Simulation summary

* Ag4Cu3 (I4/mmm), (001) surface, 12.6 Å film: r2SCAN specific surface energy 1.0 J m⁻²
* ScGeTaO6 (P42nm), (100) surface, 9.3 Å film: r2SCAN specific surface energy 1.2 J m⁻²
* Ta2ZrC3 (I4/mmm, no. 139), (001) surface, 13.5 Å film: PBEsol specific surface energy 1.9 J m⁻²
* RbBS2 (R-3c, no. 167), (10-11) surface, 11.2 Å film: MS1 (remark: doubtful: it includes the strain energy of another functional's geometry) specific surface energy 0.2 J m⁻²
* GaCu2LaGe (P4/nmm, no. 129), (100) surface, 8.4 Å film: LDA (remark: doubtful: it includes the strain energy of another functional's geometry) specific surface energy 1.5 J m⁻²
* MgRhSb (F-43m), (110) surface, 8.7 Å film: HSE06 (remark: doubtful: it includes the strain energy of another functional's geometry) specific surface energy 1.0 J m⁻²
* NbCuK2S4 (Fddd, no. 70), (100) surface, 6.9 Å film: PET-MAD-S 1.6 (machine-learned potential) specific surface energy 1.1 J m⁻²
* TlCO2H (Pnna), (001) surface, 8.7 Å film: GAM (remark: doubtful: it includes the strain energy of another functional's geometry) specific surface energy 0.2 J m⁻²
* Au2Ag3Zn6 (C2/m), (001) surface, 10.0 Å film: PBEsol specific surface energy 1.0 J m⁻²
* AlCuFeTi (F-43m, no. 216), (110) surface, 12.4 Å film: r2SCAN (remark: doubtful: it includes the strain energy of another functional's geometry) specific surface energy 2.1 J m⁻²
* GaMn2W (P4/mmm, no. 123), (110) surface, 4.2 Å film: PBEsol specific surface energy 2.2 J m⁻²
* SnPt2 (I4/mmm, no. 139), (100) surface, 5.9 Å film: r2SCAN specific surface energy 1.5 J m⁻²